Calculated properties

hybrid DFT (HSE06) run on Al₃Cu₂PtRu₂ (Cmm2, orthorhombic) finished: volume = 13.5 Å³/atom
PBE0-1/3 run on Al₃AsGaSb₃ (Pmm2, orthorhombic), (100)-plane biaxial strain: +0.75% finished: volume = 27.6 Å³/atom